First-principles data

At the PET-MAD-S 1.6 (machine-learned potential) level, Ti₂CSi (space group P6₃/mmc) ((0001)-plane biaxial strain: +1.5%, cell clamped out of plane) (remark: without LO-TO splitting) shows a highest optical phonon frequency at Γ of 574 cm-1. According to PBEsol, ZrSc₂MgO₆ (space group R3) (remark: without LO-TO splitting) has a highest optical phonon frequency at Γ of 653 cm-1. According to PBEsol, Ba₃OSe₂ (space group P-3m1) (remark: without LO-TO splitting) has a highest optical phonon frequency at Γ of 259 cm-1. According to PBEsol, rutile-type ruthenium dioxide (+1.5% biaxial strain parallel to (110)) (remark: without LO-TO splitting) has a highest optical phonon frequency at Γ of 700 cm-1. In the lab, unstrained RuO2 (rutile, P42/mnm) shows a highest zone-centre phonon of 716 cm⁻¹ (single crystal, B2g, highest of Raman-active modes only, Raman scattering). At the r²SCAN level, ZrScN₂ (space group P4/mmm) (-1.5% uniaxial deformation along [110]) (remark: without LO-TO splitting) shows a highest optical phonon frequency at Γ of 541 cm-1. According to HSE06, Cu₂NiNb (space group P4mm) (remark: without LO-TO splitting) has a highest optical phonon frequency at Γ of 257 cm-1. According to PET-OMAD-S (machine-learned potential), VBaAsO₆ (space group P312) (remark: without LO-TO splitting) has a highest optical phonon frequency at Γ of 699 cm-1. According to PET-MAD-S 1.6+D3(BJ) (machine-learned potential), AlClBrI (space group P2₁/m) (remark: without LO-TO splitting) has a highest optical phonon frequency at Γ of 553 cm-1. At the PBEsol level, AuK₂As (space group Cmcm) (remark: without LO-TO splitting) shows a highest optical phonon frequency at Γ of 215 cm-1. According to PBEsol, TiGeO4 (space group I-4m2) (+2% biaxial strain in the (001) plane) (remark: without LO-TO splitting) has a highest optical phonon frequency at Γ of 692 cm-1. According to PBEsol, Sc₂BaS₂Se₂ (space group Cccm) (remark: without LO-TO splitting) has a highest optical phonon frequency at Γ of 378 cm-1. At the HSE06 level, Nb₂TaSiC₄ (space group P3m1) (P = 4.5 GPa) (remark: without LO-TO splitting) shows a highest optical phonon frequency at Γ of 763 cm-1. At the PBEsol level, InGa4N2As3 (space group R3m) (at 3 GPa) (remark: without LO-TO splitting) shows a highest optical phonon frequency at Γ of 618 cm-1. At the r²SCAN level, CdFr₂Te₂ (space group Ibam) (remark: without LO-TO splitting) shows a highest optical phonon frequency at Γ of 150 cm-1. According to PBEsol, NbSrNO₂ (space group I4cm) (-1% uniaxial deformation along [110]) (remark: without LO-TO splitting) has a highest optical phonon frequency at Γ of 902 cm-1. At the PBEsol level, tantalum hemicarbide (Ta₂C) (space group P-31m) (remark: without LO-TO splitting) shows a highest optical phonon frequency at Γ of 698 cm-1. At the r²SCAN level, ZnRu₆Si (space group P4/mmm) (using the Fe₆ZnSi cell parameters) (remark: without LO-TO splitting) shows a highest optical phonon frequency at Γ of 372 cm-1. At the PBEsol level, AlCoMn₂ (space group F-43m) (-3% biaxial strain parallel to (110)) (remark: doubtful; without LO-TO splitting) shows a highest optical phonon frequency at Γ of 428 cm-1. At the PET-OMAD-S (machine-learned potential) level, VLiTe₂ (space group P6₃/mmc) ((0001)-plane biaxial strain: +2%, cell clamped out of plane) (remark: without LO-TO splitting) shows a highest optical phonon frequency at Γ of 295 cm-1. According to r²SCAN, PdCo₂Mn (space group P4mm) (remark: doubtful: it relaxed to a cell whose proportions differ from the given one's by over 8%; without LO-TO splitting) has a highest optical phonon frequency at Γ of 255 cm-1. According to PBEsol, ScAgSiSn (space group Pmmm) (remark: without LO-TO splitting) has a highest optical phonon frequency at Γ of 277 cm-1. According to HSE06+D3(BJ), Ga2Si4O11 (space group P-1) (remark: without LO-TO splitting) has a highest optical phonon frequency at Γ of 1126 cm-1. At the PBEsol level, BiMgKBr₆ (space group P312) (remark: without LO-TO splitting) shows a highest optical phonon frequency at Γ of 240 cm-1. At the PBEsol level, Nb2Ni4Al3Ge3 (space group I4/mmm) (at 10 GPa) (remark: without LO-TO splitting) shows a highest optical phonon frequency at Γ of 361 cm-1.